DFT results

| Compound | Method | Minimum bond length from adsorbed-species carbon to surface iridium [Å] | d_max(C-C) within the adsorbate [Å] | d_C–O of the adsorbed species [Å] |
|---|---|---|---|---|
| CCHCHCHC(C)O/Ir(211) | rev-vdW-DF2 | 2.00 | 1.51 | 1.22 |